First-principles data

SCAN run on monoclinic ZrTaNb4N6 (space group Cm) (remark: doubtful: it includes the strain energy of another functional's geometry) finished: ΔE_mix vs. Amm2 TaNb2N3 and Amm2 ZrNb2N3 = 9.022 meV per atom